Calculated properties

[r2SCAN] cubic antiperovskite Mn3AgN, (100) face, outermost layer MnAg, subsurface Mn2N and, on the other side, outermost layer Mn2N, subsurface MnAg: mean specific surface energy = 1.44 J/m², mean direction-averaged surface stress (tensile positive) = 1.3 N/m